Formula; System; Theory; Remark; C_Q(¹⁷O) [MHz]
amorphous InGaZnO4 (cooled at 3 K/ps); "O atom (bonded to 2 In and 2 Zn; 3.58 Å from the defect) at interstitial H (charge +1; as a hydroxyl; nearest metals In at 2.5 Å, In at 2.7 Å, In at 2.7 Å, Zn at 2.7 Å and Ga at 2.7 Å)"; LAK on r²SCAN geometries; "such values missed their lab check; a learned potential made the glass; the sign means little, as η is near 1"; 1.88